Simulation summary

According to ωB97X-D3(BJ), the transition state of the gas-phase oxidative addition RhCl3 + H2S → RhH(SH)Cl3 (triplet path) has a breaking S–H bond length of 2.00 Å, a Mayer bond order of the breaking S–H bond of 0.20, a distance between the Rh and S atoms of the bond being made of 2.24 Å, a forming-bond Rh-S Mayer BO of 0.99, a distance between the Rh and H atoms of the bond being made of 1.54 Å and a forming-bond Rh-H Mayer BO of 0.74.
According to ωB97X-D3(BJ), the transition state of the gas-phase oxidative addition Ru(tmm)(CO)2 + H2S → RuH(tmm)(SH)(CO)2 (triplet path; tmm: trimethylenemethane) has a breaking S–H bond length of 1.70 Å, a Mayer bond order of the breaking S–H bond of 0.44, a distance between the Ru and S atoms of the bond being made of 2.38 Å, a forming-bond Ru-S Mayer BO of 0.70, a distance between the Ru and H atoms of the bond being made of 1.70 Å and a forming-bond Ru-H Mayer BO of 0.48.